DFT results

Task: estimate the DFT-HSE06 result for a (100) film of CsCdAs (≈9-Å-thick layer, indices in the ordered crystal's lattice basis).
Answer: ionization potential 3.13 eV